DFT results

A chlorine interstitial (Cl_i) in ZnSiN2 (zinc silicon nitride) (space group I-42d) was studied in the study of a defect (r²SCAN, against HSE06's band edges), where its energy of formation of the defect with the Fermi energy at the gap centre, in the growth limit that favours it equals 8.66 eV and its chlorine interstitial defect formation energy relative to the pure element, with the Fermi level at midgap equals 6.66 eV. Within the study of a defect (r²SCAN+rVV10, against HSE06's band edges), a hydrogen interstitial (H_i) in Al2As4GeZn (space group I-42m) is found to have an energy of formation of the defect with the Fermi energy at the gap centre, in the growth limit that favours it of 1.80 eV. Within the study of a defect (r²SCAN, against HSE06's band edges), P on Ge's site in Ba4Zn4Ge19 (space group R3c) is found to have an energy of formation of the defect with the Fermi energy at the gap centre, in the growth limit that favours it of -0.35 eV. A hydrogen interstitial (H_i) in Al3AsInSb3 (space group Pmc21) was studied in the study of a defect (r²SCAN, against HSE06's band edges), where its energy of formation of the defect with the Fermi energy at the gap centre, in the growth limit that favours it equals 1.30 eV. Within the study of a defect (r²SCAN, against HSE06's band edges), a hydrogen interstitial (H_i) in O6SSr3 (space group Cmc21) is found to have an energy of formation of the defect with the Fermi energy at the gap centre, in the growth limit that favours it of 0.43 eV. A hydrogen interstitial (H_i) in AlCu2InTe4 (space group I-42m) was studied in the study of a defect (r²SCAN, against HSE06's band edges), where its energy of formation of the defect with the Fermi energy at the gap centre, in the growth limit that favours it equals 1.85 eV. Nitrogen incorporated on the oxygen sublattice (N_O) in GaO (gallium monoxide) (space group Pbca) was studied in the study of a defect (r²SCAN, against HSE06's band edges, with one trapped carrier's self-interaction removed), where its energy of formation of the defect with the Fermi energy at the gap centre, in the growth limit that favours it equals 1.40 eV. A hydrogen interstitial (H_i) in Be3CdPo4 (space group I-42m) was studied in the study of a defect (r²SCAN, against HSE06's band edges), where its energy of formation of the defect with the Fermi energy at the gap centre, in the growth limit that favours it equals 1.29 eV. Within the study of a defect (r²SCAN+rVV10, against HSE06's band edges), a hydrogen interstitial (H_i) in Au2K2Te4Ti (space group C222) is found to have an energy of formation of the defect with the Fermi energy at the gap centre, in the growth limit that favours it of 1.81 eV. P on S's site in Mg7GeSe2S6 (space group Fm-3m) was studied in the study of a defect (r²SCAN+rVV10, against HSE06's band edges, with one trapped carrier's self-interaction removed), where its energy of formation of the defect with the Fermi energy at the gap centre, in the growth limit that favours it equals 0.96 eV. Within the study of a defect (r²SCAN, against HSE06's band edges), a copper interstitial (Cu_i) in β-B2HfO5 is found to have an energy of formation of the defect with the Fermi energy at the gap centre, in the growth limit that favours it of 1.99 eV and a copper interstitial defect formation energy relative to the pure element, with the Fermi level at midgap of 1.99 eV. Within the study of a defect (r²SCAN, against HSE06's band edges), Mn on Sn's site in inverse spinel Mg2SnO4 (space group Imma) is found to have an energy of formation of the defect with the Fermi energy at the gap centre, in the growth limit that favours it of 0.46 eV. Interstitial H in Cu2MgSiTe4 (space group I-42m) was studied in the study of a defect (r²SCAN+rVV10, against HSE06's band edges), where its energy of formation of the defect with the Fermi energy at the gap centre, in the growth limit that favours it equals 1.51 eV. Within the study of a defect (r²SCAN, against HSE06's band edges), a hydrogen interstitial (H_i) in Cu2GeS2Te (space group Imm2) is found to have an energy of formation of the defect with the Fermi energy at the gap centre, in the growth limit that favours it of 1.57 eV. Within the study of a defect (r²SCAN, against HSE06's band edges, with one trapped carrier's self-interaction removed), a copper interstitial (Cu_i) in MgO (magnesium oxide) is found to have an energy of formation of the defect with the Fermi energy at the gap centre, in the growth limit that favours it of 6.99 eV and a copper interstitial defect formation energy relative to the pure element, with the Fermi level at midgap of 6.99 eV. A hydrogen interstitial (H_i) in CuAlCl4 (cuprous aluminum tetrachloride) (space group I-4) was studied in the study of a defect (r²SCAN, against HSE06's band edges), where its energy of formation of the defect with the Fermi energy at the gap centre, in the growth limit that favours it equals 1.96 eV. Within the study of a defect (r²SCAN, against HSE06's band edges), a copper interstitial (Cu_i) in Al4O9Zn3 (space group P-1) is found to have an energy of formation of the defect with the Fermi energy at the gap centre, in the growth limit that favours it of 2.47 eV and a copper interstitial defect formation energy relative to the pure element, with the Fermi level at midgap of 2.47 eV. A hydrogen interstitial (H_i) in GeAs2 (germanium diarsenide) (space group Pbam) was studied in the study of a defect (r²SCAN+rVV10, against HSE06's band edges), where its energy of formation of the defect with the Fermi energy at the gap centre, in the growth limit that favours it equals 1.62 eV. Within the study of a defect (r²SCAN+rVV10, against HSE06's band edges), a hydrogen interstitial (H_i) in As4B2BeSi (space group I-4) is found to have an energy of formation of the defect with the Fermi energy at the gap centre, in the growth limit that favours it of 2.41 eV. Within the study of a defect (r²SCAN+rVV10, against HSE06's band edges), interstitial H in Al2SbAs (space group P3m1) is found to have an energy of formation of the defect with the Fermi energy at the gap centre, in the growth limit that favours it of 1.68 eV. Cd on In's site in In2SCl4 (space group P-1) was studied in the study of a defect (r²SCAN+rVV10, against HSE06's band edges, with one trapped carrier's self-interaction removed), where its energy of formation of the defect with the Fermi energy at the gap centre, in the growth limit that favours it equals 0.63 eV. Within the study of a defect (r²SCAN, against HSE06's band edges), Sb vacancy in Ca3SbBO3 (space group P63/mmc) is found to have an energy of formation of the defect with the Fermi energy at the gap centre, in the growth limit that favours it of 2.95 eV. Within the study of a defect (r²SCAN, against HSE06's band edges), a beryllium interstitial (Be_i) in KPZn (space group P63/mmc) is found to have an energy of formation of the defect with the Fermi energy at the gap centre, in the growth limit that favours it of 2.50 eV and a midgap interstitial formation energy E_form relative to the elemental phase of 2.45 eV. Within the study of a defect (r²SCAN+rVV10, against HSE06's band edges, with one trapped carrier's self-interaction removed), phosphorus incorporated on the sulfur sublattice (P_S) in BrILu2STe (space group P21/m) is found to have an energy of formation of the defect with the Fermi energy at the gap centre, in the growth limit that favours it of 0.86 eV. Fluorine incorporated on the oxygen sublattice (F_O) in H-type lanthanum disilicate (space group P-1) was studied in the study of a defect (r²SCAN, against HSE06's band edges), where its energy of formation of the defect with the Fermi energy at the gap centre, in the growth limit that favours it equals -0.17 eV. A sodium interstitial (Na_i) in AlBaLaO6Ti (space group P42/mmc) was studied in the study of a defect (r²SCAN, against HSE06's band edges, with one trapped carrier's self-interaction removed), where its energy of formation of the defect with the Fermi energy at the gap centre, in the growth limit that favours it equals 3.12 eV and its sodium interstitial defect formation energy relative to the pure element, with the Fermi level at midgap equals 2.92 eV. A fluorine interstitial (F_i) in A-neodymium oxide was studied in the study of a defect (r²SCAN, against HSE06's band edges), where its energy of formation of the defect with the Fermi energy at the gap centre, in the growth limit that favours it equals 0.48 eV and its fluorine interstitial defect formation energy relative to the pure element, with the Fermi level at midgap equals -3.32 eV. A hydrogen interstitial (H_i) in AsB7P6 (space group C2) was studied in the study of a defect (r²SCAN, against HSE06's band edges), where its energy of formation of the defect with the Fermi energy at the gap centre, in the growth limit that favours it equals 3.18 eV. Within the study of a defect (r²SCAN, against HSE06's band edges), a fluorine interstitial (F_i) in O6Sc2W (space group P321) is found to have an energy of formation of the defect with the Fermi energy at the gap centre, in the growth limit that favours it of 2.14 eV and a fluorine interstitial defect formation energy relative to the pure element, with the Fermi level at midgap of -0.87 eV. Within the study of a defect (r²SCAN, against HSE06's band edges), a cobalt interstitial (Co_i) in double perovskite AlCa2NbO6 is found to have an energy of formation of the defect with the Fermi energy at the gap centre, in the growth limit that favours it of 3.04 eV and a cobalt interstitial defect formation energy relative to the pure element, with the Fermi level at midgap of 3.04 eV. Boron incorporated on the silicon sublattice (B_Si) in AgInO6Si2 (space group C2/c) was studied in the study of a defect (r²SCAN, against HSE06's band edges, with one trapped carrier's self-interaction removed), where its energy of formation of the defect with the Fermi energy at the gap centre, in the growth limit that favours it equals 0.84 eV. Within the study of a defect (r²SCAN+rVV10, against HSE06's band edges), interstitial H in CdBe4Te5 (space group Cmc21) is found to have an energy of formation of the defect with the Fermi energy at the gap centre, in the growth limit that favours it of 1.42 eV.